Simulation summary

r2SCAN meta-GGA run on tetragonal Zr4PdPt [P4/mcc] finished: shortest Pd–Pd distance = 2.72 Å, shortest Pt–Pt distance = 2.72 Å, NN Zr–Pt separation = 2.85 Å
r2SCAN meta-GGA run on monoclinic Y4Pd2Ga5 [P2/m] finished: NN Pd–Ga separation = 2.68 Å, shortest Ga–Ga distance = 2.71 Å, NN Y–Pd separation = 2.85 Å
r2SCAN+rVV10 run on rhombohedral GdH2Cl [R-3m] finished: NN Gd–H separation = 2.17 Å, NN Gd–Cl separation = 2.80 Å
r2SCAN meta-GGA run on tetragonal SrAgInSn2 [I-4m2] finished: shortest Sn–Sn distance = 2.82 Å, NN Ag–Sn separation = 2.89 Å, NN In–Sn separation = 2.89 Å, NN Sr–Sn separation = 3.70 Å
r2SCAN meta-GGA run on Hf2NiPd3Al2 [P3m1] finished: NN Ni–Al separation = 2.50 Å, NN Pd–Al separation = 2.55 Å, NN Hf–Pd separation = 2.74 Å, NN Hf–Ni separation = 2.75 Å
r2SCAN meta-GGA run on monoclinic Rb2Ba2UO6 [C2/m] finished: NN U–O separation = 2.09 Å, NN Ba–O separation = 2.63 Å, NN Rb–O separation = 2.87 Å
r2SCAN meta-GGA run on cubic TiCoNiCu [F-43m] finished: NN Co–Cu separation = 2.49 Å, NN Ti–Co separation = 2.49 Å, NN Ti–Ni separation = 2.49 Å
r2SCAN meta-GGA run on tetragonal Zr5Al2Sb [I4/mcm] finished: shortest Al–Al distance = 2.73 Å, NN Zr–Al separation = 2.87 Å, NN Zr–Sb separation = 3.02 Å
r2SCAN meta-GGA run on tetragonal Ta2NbAu [P4/mmm] finished: NN Ta–Nb separation = 2.82 Å, NN Ta–Au separation = 2.89 Å
r2SCAN meta-GGA run on tetragonal CaCePa2O8 [I-4m2] finished: NN Pa–O separation = 2.29 Å, NN Ce–O separation = 2.35 Å, NN Ca–O separation = 2.41 Å
r2SCAN meta-GGA run on orthorhombic Y7Pt2Se2 [Imm2] finished: NN Y–Pt separation = 2.86 Å, NN Y–Se separation = 2.99 Å
r2SCAN meta-GGA run on tetragonal Zr2PdPtCu2In2 [P-4m2] finished: NN Cu–In separation = 2.80 Å, NN Pd–In separation = 2.80 Å, NN Zr–Cu separation = 2.80 Å, NN Zr–Pt separation = 2.80 Å
r2SCAN meta-GGA run on AgBi2TeO8 [C2/m] finished: NN Te–O separation = 1.90 Å, NN Ag–O separation = 2.03 Å, NN Bi–O separation = 2.17 Å
r2SCAN meta-GGA run on monoclinic TiTa5C4 [C2/m] finished: NN Ta–C separation = 2.15 Å, NN Ti–C separation = 2.18 Å
r2SCAN meta-GGA run on monoclinic Am5Ta2O12 [C2/m] finished: NN Ta–O separation = 1.95 Å, NN Am–O separation = 2.35 Å
r2SCAN+rVV10 run on triclinic RbMnP2Se7 [P1] finished: NN P–Se separation = 2.17 Å, NN Mn–Se separation = 2.52 Å, NN Rb–Se separation = 3.50 Å